Tetrakis(dimethylamido)hafnium adsorbed on a full inhibitor layer of trimethoxy(phenyl)silane (bound by SiPh(OMe)3 → SiC9H13O3* + ½ H2; 1.3 per nm²), less one molecule per cell, on bare W(110) surface (1.48 nm² supercell) was studied in r2SCAN+rVV10, where its minimum interatomic distance between Hf of the adsorbed molecule and W of the substrate surface equals 3.19 Å, its minimum interatomic distance between N of the adsorbed molecule and W of the substrate surface equals 2.23 Å, its precursor Hf height above the top non-hydrogen atom of the undisturbed layer equals -2.4 Å and its adsorbate net charge from Bader analysis equals -0.22 e.